First-principles data

compound & system & method & remark & transition level above valence band of amorphous HfO2 (+6/+5) [eV] \\
\hline
an O vacancy with added S near the interface of amorphous HfO2 on amorphous SiO2 & 1.2 Å into the amorphous HfO2 from interface 1 & r2SCAN & one site in one model; a metastable level in HSE06; the passivant doesn't stay bonded at the defect; the defect moves or rebonds away from this site; includes a wider rearrangement of the stack; an unsure charge correction; the same calculation in HSE06 missed its lab check & 1.49 \\